Calculated properties

At the DFT-HSE06 level, a neutral W-on-Mo antisite defect (site 1 of 3) in NbWMo₆ intermetallic (P4/mmm) (32-atom cell, from the pure elements) (remark: doubtful: it includes the strain energy of another functional's geometry) shows a formation energy E_f of -0.06 eV.
According to MS-B86bl, the (101̄0) facet of magnesium aluminum boride (MgAl₂B₆) (P6/mmm) (18.2 Å film) has a calculated E_gap of 0.00 eV.
According to DFT-PBEsol, the (100) facet of cesium sodium platinum arsenide (CsNaPtAs₂) (Cmcm) (13.6 Å film) has an electron affinity (EA) of 2.44 eV.
At the DFT-r2SCAN level, Ge replacing Ga in NbZn₂Ga intermetallic (P4/mmm) (1 in 8) shows a cell length a of 3.873 Å, a cell length c of 3.995 Å, a mean distance between the dopant and its 12 nearest neighbours of 2.778 Å and a relative change in mean atomic volume of 0.054 %.
According to r2SCAN-L, ε1-tricopper germanide (Pmmn) has an electronic density of states near the Fermi level (within about 0.4 eV) of 0.263 states/eV per atom.
At the DFT-HSE06 level, the (100) facet of SrRhZn intermetallic (P4/nmm) (4.5 Å film) shows a workfunction of 2.82 eV.
At the rev-vdW-DF2 level, Al replacing Sc (site 1 of 2) in yttrium scandium nitride (YSc₂N₃) (Pmmn) (1 in 8) (remark: doubtful: it includes the strain energy of another functional's geometry) shows an energy of substitution of 2.55 eV.
According to DFT-PBEsol, ScCu5Ga7 (C2) has an electronic density of states near the Fermi level (within about 0.4 eV) of 0.268 states/eV per atom.
At the MACE-MPA-0 (machine-learned potential) level, a neutral Rb-on-K antisite in RbKCa2Sb2 (P4mm) (24-atom cell, from the pure elements) shows a formation energy E_f of -0.02 eV.
At the DFT (LDA) level, As replacing Se (next to 3 Cu and 1 Si) in Cu₂SiSe₃ (Imm2) (1 in 15) (remark: doubtful: it includes the strain energy of another functional's geometry) shows an energy of substitution of 1.01 eV.
At the DFT-r2SCAN level, Hf replacing Zn in ZnTe (zinc telluride) (F4̄3m) (6.25% Hf) shows a cell length a of 6.149 Å, a mean distance between the dopant and its 4 nearest neighbours of 2.799 Å and a relative change in mean atomic volume of 1.715 %.
According to r2SCAN+rVV10, the (010) surface of Y2CoMnO6 (P21/c) (5.6 Å film) has an electron affinity (EA) of 4.74 eV.
At the DFT-r2SCAN level, the (110) facet of V₃Mo₂Rh intermetallic (P4/mmm) (8.6 Å film) shows an avg. NN distance rNN of 2.527 Å, a geometric slab thickness excluding atomic radii of 6.435 Å and a min. internuclear distance of 2.461 Å.
At the DFT-r2SCAN level, V₂GeO₆ (C2/m) shows an average volume per atom of 10.2 A^3/atom.
According to DFT-r2SCAN, CeCuOTe (P4/nmm) has an average volume per atom of 20.0 A^3/atom.
At the DFT-PBEsol level, Ti replacing Zr in ZrNi₂Al₅ intermetallic (I4/mmm) (1 in 5) shows an energy of substitution of 0.53 eV.
According to DFT-r2SCAN, Pd₇Ag₆ intermetallic (R3̄m) (remark: doubtful) has an electronic density of states near the Fermi level (within about 0.4 eV) of 0.486 states/eV per atom.
According to DFT-HSE06, a neutral vacant Hf site in lanthanum hafnium oxide (La₂HfO₅) (Cmcm) (48-atom cell, from the pure elements) (remark: doubtful: it includes the strain energy of another functional's geometry) has a formation energy E_f of 17.95 eV.
According to DFT-r2SCAN, the (001) facet of barium platinum phosphide (Ba₄PtP) (C2/c) (6.3 Å film) has a surface energy σ of 0.29 J m-2.
At the DFT-PBEsol level, thallium palladium copper fluoride (Tl₂PdCuF₆) (I4/mmm) shows a cell length a of 5.890 Å and a cell length c of 8.330 Å.
According to DFT-HSE06, Hg replacing Al (site 1 of 5) in TiAl₃ (titanium trialuminide) (I4/mmm) (8.33% Hg) has an electronic density of states near the Fermi level (within about 0.4 eV) of 0.332 states/eV per atom.
According to DFT-r2SCAN, a neutral vacant P site (site 7 of 8) in indium gallium phosphide (InGaP₂) (R3m) (48-atom cell) (remark: doubtful: the moment doesn't fit the electron count, so bands are partly filled on this k-mesh) has a net spin magnetic moment per cell of 0.625 μB and a maximum local spin moment of 0.059 μB.
At the DFT-PBEsol level, the (001) facet of calcium manganese germanide (CaMn₄Ge₆) (I4̄2m) (13.1 Å film) shows an avg. NN distance rNN of 2.431 Å, a geometric slab thickness excluding atomic radii of 12.79 Å and a min. internuclear distance of 2.295 Å.
According to DFT (LDA), N substituting for O (site 8 of 9) in Al2O3 (Pm) (1 in 18) has a net spin magnetic moment per cell of 1 μB and a maximum local spin moment of 0.846 μB.